Computed values

Within DFT (r2SCAN), orthorhombic intermetallic Ba2NiRhIn4 (Amm2) is found to have a reflection dip wavelength λ_dip of 520 nm and a dip reflectivity R_dip of 43 %.